The reaction O-H* + MoCl5 → O-MoCl4* + HCl at a full inhibitor layer of methanesulfonic acid (bound by MeSO3H + OH* → CH3SO3* + H2O; 3.4 per nm²), less one molecule per cell, on amorphous SiO2 with 4.1 OH per nm² (1.45 nm² cell) was studied in HSE06-D3(BJ)//r²SCAN+rVV10 (remark: not checked against measurements; an unconfirmed saddle; one patch of a glass that a learned potential made; the slab has a lower form), where its transition-state energy referenced to the reactants at infinite separation equals 0.84 eV, its activation barrier from the adsorbed state equals 1.84 eV and its change in transition-state energy due to the inhibitor (inhibited − uninhibited, most favorable site on each) equals 1.34 eV.